Simulation summary

In$_{2}$Eu [P6$_{3}$/mmc, no. 194] / PBE / magnetization M 2.3 μ_B/atom
lanthanum tungsten nitride [R3c, no. 161] / r²SCAN / magnetization M 0.0 μ_B/atom
OsAsSe [P2$_{1}$3, no. 198] / PBE / mass per unit volume 10.39 g/cm3 / energy relative to the most stable decomposition products 233 meV/atom / cohesive energy per atom 4.65 eV per atom / DOS at the Fermi level 1.49 per eV per atom; vs experimental value: OsAsSe (arsenopyrite type, P21/c): density 10.77 g/cm³ (298 K, X-ray density)
RhFeSr$_{2}$O$_{6}$ [I4/mmm, no. 139] / r2SCAN+U / volume per atom 12 A^3/atom
Pa$_{2}$BaO$_{6}$ [P6$_{3}$/mcm, no. 193] / r²SCAN / volume per atom 19 A^3/atom
nickel perrhenate [P-3m1, no. 164] / PBE+U+D3 / ε$_{s}$ 5
Ba$_{5}$Sb$_{2}$O$_{9}$Cl$_{2}$ [R-3m, no. 166] / r²SCAN / O p character of the valence band edge 96 %
NiMgSi [Pnma, no. 62] / r²SCAN / mass per unit volume 4.37 g/cm3 / energy relative to the most stable decomposition products -34 meV/atom / cohesive energy per atom 4.11 eV per atom / DOS at the Fermi level 0.36 per eV per atom
Mn$_{2}$ThSiC [Cmcm, no. 63] / r²SCAN / mass per unit volume 8.08 g/cm3 / energy relative to the most stable decomposition products -83 meV/atom / cohesive energy per atom 5.45 eV per atom / DOS at the Fermi level 0.12 per eV per atom
CuTlO [I-4, no. 82] / r2SCAN+rVV10 / magnetization M 0.0 μ_B/atom
Co$_{3}$Hf [Pm-3m, no. 221] / PBE / mass per unit volume 11.38 g/cm3 / energy relative to the most stable decomposition products 84 meV/atom / cohesive energy per atom 5.57 eV per atom / DOS at the Fermi level 1.18 per eV per atom
perovskite VMnO$_{3}$ / r²SCAN / maximum local magnetic moment 3.90 Bohr magnetons / μ_0M_s 0.00 T / energy by which FM order is favored over the best competing order -1 meV per magnetic atom
MnMgCs$_{2}$F$_{6}$ [P-6m2, no. 187] / HSE06 / band gap narrowing due to parallel spin alignment (HSE06) 0.25 eV / HSE06 electronic gap with all magnetic moments aligned parallel 5.89 eV
calcium chloride [P-3m1, no. 164] / HSE06 / computed bandgap energy 6.7 eV; vs experimental value: CaCl2 (Pnnm): band gap 10.5 eV (single crystal, XPS and quantum yield)
CuPd$_{6}$Eu$_{2}$ [Fm-3m, no. 225] / r²SCAN / maximum local magnetic moment 6.61 Bohr magnetons / μ_0M_s 0.00 T / magnitude of the spin polarization at the Fermi level 0.0 % / energy by which FM order is favored over the best competing order -4.1 meV per magnetic atom
Os$_{2}$Na$_{3}$O$_{7}$ [I4/mmm, no. 139] / r²SCAN / computed bandgap energy 0.0 eV
LiLaTe [P63/mmc] / PBE / mass per unit volume 5.96 g/cm3 / energy relative to the most stable decomposition products 27 meV/atom / cohesive energy per atom 3.79 eV per atom / DOS at the Fermi level 0.44 per eV per atom
Sc$_{2}$SeS$_{2}$ [Immm, no. 71] / derived from diffusion Monte Carlo on cohesion (with LDA's fixed nodes, against r2SCAN+rVV10) / decrease in E$_{coh}$ on going to DMC 0.34 eV per atom
CuCs$_{2}$SbSe$_{4}$ [Fddd, no. 70] / r2SCAN+rVV10 / computed bandgap energy 0.6 eV
ScBiK$_{2}$Te$_{4}$ [P2/m, no. 10] / HSE06 / computed bandgap energy 2.1 eV
NiFe5O8 [C2/m] / r2SCANh / band gap calculated with the r2SCANh hybrid functional 0.26 eV / minimum direct gap minus fundamental gap from r2SCANh 0.10 eV
MnLa$_{3}$LiSb$_{4}$ [I2$_{1}$2$_{1}$2$_{1}$, no. 24] / a test of r2SCAN's magnetic order (no splitting calculated) / HSE06 mean altermagnetic band splitting 0.000 eV
PtNi$_{3}$Na$_{3}$O$_{8}$ [R-3, no. 148] / r2SCAN+U / volume per atom 11 A^3/atom
P4O6S2 [C2/c] / r2SCAN+D4 / volume per atom 18 A^3/atom